With BEEF-vdW on rev-vdW-DF2 geometries, we obtain for an ordered monolayer of the thiol C8H18S (R-SH → RS* + ½ H2, R = octyl) on bare Ru(0001) (3.97 molecules per nm², 1 per cell) (remark: this kind of calculation missed its lab check; such changes were mostly too negative) a work function shift ΔΦ on coating of -1.96 eV.